Formula	Symmetry	Theory	Remark	Highest phonon wavenumber at q = 0 (without LO–TO splitting) [cm-1]
Ti4PAsBiSb	#10	r2SCAN	without LO-TO splitting	436